Calculated properties

DD-PBE0 on HSE06 geometries predicts that a platinum substitutional in silicon (charge +1, spin 1/2, about C3v symmetry, nucleus: Si with 3 Si at 2.35 to 2.36 Å and 1 Pt at 2.37 Å, with the most spin) has an atomic spin population (Voronoi partitioning) of 0.205 electrons.